Computed values

compound, symmetry, system, functional, remark, formation enthalpy [eV]
monoclinic ordered Ge0.75Si0.25O2, "C2, No. 5", "neutral native germanium interstitial, 24-site supercell, all Δμ = 0 relative to the elemental phases", SCAN, doubtful: it includes the strain energy of another functional's geometry, 1.89
cubic Ni3RuSi8, "Pm-3m, No. 221", "neutral missing silicon atom, 24-site supercell, all Δμ = 0 relative to the elemental phases", GGA-PBE, -, 1.64
monoclinic TaW5Mo2, "Pm, No. 6", "neutral missing tungsten atom (next to 1 Mo, 1 Ta and 6 W), 32-site supercell, all Δμ = 0 relative to the elemental phases", r2SCAN meta-GGA, -, 4.11
tetragonal ordered NaAgSe0.25S0.25Te0.5, "I4mm, No. 107", "neutral selenium antisite on the silver site, 24-site supercell, all Δμ = 0 relative to the elemental phases", LAK, doubtful: it includes the strain energy of another functional's geometry, 1.25
rhombohedral ordered Sn0.5Ge0.5S0.5Se0.5, "R3m, No. 160", "neutral selenium antisite on the tin site, 28-site supercell, all Δμ = 0 relative to the elemental phases", GGA-PBEsol, -, 1.63
triclinic Te2Se7, "P1, No. 1", "neutral missing tellurium atom (site 1 of 2), tellurium-rich, 36 atoms/cell", PBE+D3, -, 1.27
trigonal ZrSSe, "P3m1, No. 156", "neutral sulfur antisite on the selenium site, 27-site supercell, all Δμ = 0 relative to the elemental phases", rev-vdW-DF2, -, -0.50
hexagonal La2O3, "P-3m1, No. 164", "neutral missing oxygen atom (6-fold site), +1.5% biaxial (0001) strain, 30-atom supercell, La-rich conditions", DFT-LDA, doubtful: it includes the strain energy of another functional's geometry, 0.54
orthorhombic TiIrO4, "Cmmm, No. 65", "neutral missing iridium atom, 24-site supercell, all Δμ = 0 relative to the elemental phases", PW91, doubtful: it includes the strain energy of another functional's geometry, 3.17
rhombohedral NbRe3S4Te4, "R3m, No. 160", "neutral sulfur antisite on the rhenium site, 24-site supercell, all Δμ = 0 relative to the elemental phases", PET-OMat-S (machine-learned potential), -, 3.09
triclinic Li3Mg2, "P-1, No. 2", "neutral lithium antisite on the magnesium site, lithium-rich, 35 atoms/cell", GGA-PBEsol, doubtful: it includes the strain energy of another functional's geometry, -0.08
ZnGeN2, P3m1, "neutral H interstitial, 36-atom cell, from the pure elements", PBEsol+D3(BJ), doubtful: it includes the strain energy of another functional's geometry, 0.39
rhombohedral ZnSiN2, "R3m, No. 160", "neutral oxygen in an interstitial position, 28-site supercell, all Δμ = 0 relative to the elemental phases", MACE-MPA-0 (machine-learned potential), -, -0.76
α-Al2S3, P61, "neutral S vacancy (site 2 of 3), 30-atom cell, Al-rich", r2SCAN meta-GGA, doubtful: it includes the strain energy of another functional's geometry, 1.22
trigonal Hf2Zr4CN5, "P3m1, No. 156", "neutral missing nitrogen atom (site 5 of 5), 36-site supercell, all Δμ = 0 relative to the elemental phases", PET-MAD-S 1.6 (machine-learned potential), -, 2.92
rhombohedral Zr3MoC4, "R-3m, No. 166", "neutral oxygen in an interstitial position, 32-site supercell, all Δμ = 0 relative to the elemental phases", GGA-PBEsol, -, 0.55
hcp Al, P63/mmc, "neutral N interstitial, 36-atom cell, from the pure elements", PBE+D3(BJ), doubtful: it includes the strain energy of another functional's geometry, -1.20
triclinic ordered In0.125Ga0.875As, "P1, No. 1", "neutral missing gallium atom (site 3 of 7), 32-site supercell, all Δμ = 0 relative to the elemental phases", GGA-PBEsol, -, 3.02
D019 Mg0.75Cd0.25, -, "neutral magnesium antisite on the cadmium site, cadmium-rich, 24 atoms/cell", GGA-PBE, -, 0.49
VS2, -, "neutral V vacancy in a sheet, 36-atom cell, V-rich", GGA-PBEsol, -, 4.95
rhombohedral ScRu, "R-3m, No. 166", "neutral ruthenium antisite on the scandium site, +2% biaxial (111) strain, 32-atom supercell, Sc-rich conditions", DFT-LDA, doubtful: it includes the strain energy of another functional's geometry, 2.75
tetragonal Ta2VC3, "I4/mmm, No. 139", "neutral missing vanadium atom, 30-site supercell, all Δμ = 0 relative to the elemental phases", r2SCAN meta-GGA, -, 3.24
WC-type MoC, -, "neutral hydrogen in an interstitial position, 36-site supercell, all Δμ = 0 relative to the elemental phases", GGA-PBE, -, 0.62
Hf3Zr2N5, R-3m, "neutral Hf vacancy (site 1 of 2), 40-atom cell, from the pure elements", GGA-PBEsol, -, 3.25